DFT results

BiSb3Te6 in Cm, sheet, 2 layers by PBE+D4 (remark: doubtful) → conduction band minimum below the vacuum level 3.57 eV
(001)-oriented diamond cubic Si surface, 16.3 Å film with H-terminated surfaces by GGA-PBEsol → conduction band minimum below the vacuum level 4.04 eV